Q: What does r2SCAN+rVV10 give for CaHfS3 (Cmcm)?
A: The mean electron effective mass is 0.42 electron masses.

Task: estimate the r²SCAN result for T′-CuSm2O4 (I4/mmm, tetragonal) (remark: 4f moments left out).
Answer: net magnetic moment 0.00 μB per atom

Task: estimate the GW (G0W0 from r2SCAN) result for MgK2Se2 (Ibam, orthorhombic).
Answer: calculated band gap 4.47 eV

Task: estimate the LDA against the same mixture result for AlGeO(BO3) (Pnma) (compare: mixture).
Answer: energy in LDA above the mixture of its competing phases 10 meV per atom

Task: estimate the optB86b-vdW result for CuYCl (P-3m1, trigonal).
Answer: volume 23.0 Å³ per atom

Q: What does r²SCAN give for KNaLiPd3 (R3m)?
A: The volume is 19.1 Å³ per atom.

Task: estimate the r2SCAN+rVV10, from the optical spectrum result for BiTl3Li (I4mm, tetragonal).
Answer: plasma energy of the free electrons 5.72 eV

Q: What does GGA-PBEsol give for ordered Ba0.5Sr0.5 (P-6m2, hexagonal)?
A: The volume is 54.9 Å³ per atom.

Experimentally, Hg4SiS6 (Cc) has a density of 6.67 g/cm³ (monoclinic).
Task: estimate the r2SCAN+rVV10 result for Hg4SiS6 (Cc, monoclinic).
Answer: density 6.65 g/cm³, energy above competing phases 8 meV/atom and cohesive energy 2.76 eV/atom

Q: What does phonons alone in r2SCAN, at 300 K give for Ti4CNH2 (R-3m, rhombohedral)?
A: The mean free path of electrons at 300 K in r2SCAN is 4.2 nm.

Q: What does r²SCAN give for hexagonal Laves phase Be2V?
A: The formation energy is -0.25 eV per atom.

Task: estimate the HSE result for Zn3BaLiAs3 (R3m, rhombohedral).
Answer: calculated band gap 1.01 eV

Q: What does r²SCAN give for AlLi2 (Cmcm, orthorhombic)?
A: The net magnetic moment is 0.00 μB per atom.

Task: estimate the rev-vdW-DF2 result for In2Mg3As4 (P-42m, tetragonal).
Answer: calculated band gap 0.00 eV

Task: estimate the phonons alone in r2SCAN, at 300 K result for BeZrC (P-6m2, hexagonal).
Answer: mean free path of electrons at 300 K in r2SCAN 57.1 nm

Task: estimate the r2SCAN, from the optical spectrum result for Ir5Lu6Li25 (P4/mmm, tetragonal) (wavelength: 633, thickness: 10).
Answer: plasma energy of the free electrons 3.39 eV

Q: What does r²SCAN give for SrC4O4 (C2/c, monoclinic)?
A: The electronic permittivity by r2SCAN is 3.00.

Task: estimate the r²SCAN result for ZnMgNBr (Cmcm, orthorhombic).
Answer: calculated least direct gap 2.55 eV

Experimentally, LaS2 (phase not stated) has a cohesive energy of 377.81 kcal/mol. Experimentally, LaS2 (tetragonal) has a density of 4.9 g/cm³.
Q: What does r²SCAN give for monoclinic LaS2?
A: The density is 4.81 g/cm³, the energy above competing phases is -8 meV/atom and the cohesive energy is 5.43 eV/atom.

Task: estimate the r²SCAN result for Ta2ZnSr3O9 (P4/mmm, tetragonal).
Answer: volume 13.3 Å³ per atom

Task: estimate the phonons alone in r2SCAN, at 300 K result for L12 Al3Ti.
Answer: mean free path of electrons at 300 K in r2SCAN 9.3 nm

Task: estimate the r²SCAN result for Be2MgAs2 (P-3m1, trigonal).
Answer: electronic permittivity 9.39, lowest optical vibration at Γ 104 cm⁻¹ and highest vibration at Γ, with the longitudinal shift 506 cm⁻¹

Task: estimate the r²SCAN result for Pt4Sr4GeP3 (P2_1, monoclinic).
Answer: spin polarisation of the current, negative for the minority spin 0.0 %

Q: What does HSE give for SrRa2I6 (I4/mmm, tetragonal)?
A: The calculated band gap is 4.35 eV.

Task: estimate the r2SCAN+rVV10 result for CsSnBrCl2 (P21/c).
Answer: formation energy -1.60 eV per atom

Q: What does HSE give for BiMg2RbTe (I4mm, tetragonal)?
A: The calculated band gap is 1.85 eV.

Task: estimate the G0W0 with spin-orbit coupling result for Y2C2O10S (P2_12_12, orthorhombic).
Answer: calculated band gap 8.93 eV

Q: What does r2SCAN+rVV10 give for BaTl2S2 (R-3m, rhombohedral)?
A: The calculated Kane energy of the transition across the least direct gap is 1.19 eV and the calculated height of the onset of absorption above the band gap is 0.46 eV.

Q: What does GGA-PBEsol give for AlZn2 (Cmmm, orthorhombic)?
A: The rise of pressure for each kelvin at fixed volume and 300 K by PBEsol is 6.01 MPa/K and the product of the bulk modulus and the squared mean linear expansion at 300 K by PBEsol is 44.9 J/(m³ K²).

Q: What does r²SCAN give for Pd2PtTl3 (P-3m1)?
A: The formation energy is -0.09 eV per atom.

Q: What does GGA-PBEsol give for RaRu2P2 (I4/mmm)?
A: The phonon-limited resistivity at 300 K along the best direction is 19.00 μΩ cm, the ratio of the highest to the lowest resistivity by direction is 1.43, the phonon-limited resistivity at 77 K by Ziman's formula is 2.89 μΩ cm, the rise of the phonon-limited resistivity with temperature at 300 K is 0.39 % per K, the Drude lifetime of the electrons at 300 K is 22.5 fs and the plasma energy in PBEsol is 3.21 eV.

Q: What does AMSET without the carriers' screening of phonons (r2SCAN's bands fitted to HSE06's, with spin-orbit coupling) give for NbAu3Te4 (P-43m, cubic) (temperature: 300, bands: hse06, carriers: electrons, doping: 19)?
A: The mobility of electrons at 300 K by AMSET is 23 cm²/(V s), the mobility of electrons at 300 K by AMSET along the second-best axis is 23 cm²/(V s), the share of polar phonons in the pure crystal's scattering of electrons at 300 K is 82 %, the rate at which polar phonons scatter electrons in the pure crystal at 300 K is 36.4 per ps, the mobility with 10¹⁹ electrons per cm³ at 300 K by AMSET is 14 cm²/(V s) and the conductivity with 10¹⁹ electrons per cm³ at 300 K by AMSET is 23 S/cm.